Calculated properties

transition-state theory on ωB97M-V//r²SCAN+rVV10 gives the reaction O-H* + TiBr4 → O-TiBr3* + HBr at a full inhibitor layer of (dimethylamino)trimethylsilane (bound by SiMe3(NMe2) + H* → SiC3H9* + C2H7N; 0.7 per nm²) on SiOCH model surface of methylated a-SiO2 (2.8 Si-CH3/nm², 1.4 OH/nm²) (1.45 nm² slab cell, gas phase at 10 Pa) (remark: not checked against measurements; one patch of a glass that a learned potential made; the slab may have a lower form; with estimated vibrations) a Arrhenius activation energy of the reaction from the adsorbed state (400 °C) of 0.97 eV, a log10 of the rate constant of the reaction from the adsorbed state in s⁻¹ (400 °C) of 5.8, a log10 of the reverse rate constant in s⁻¹ (400 °C) of 6.7, a Arrhenius activation energy of desorption of the gaseous product (400 °C) of 0.32 eV, a log10 of the rate constant of desorption of the gaseous product in s⁻¹ (400 °C) of 11.3 and a log10 of the reaction probability per collision (400 °C) of -7.8.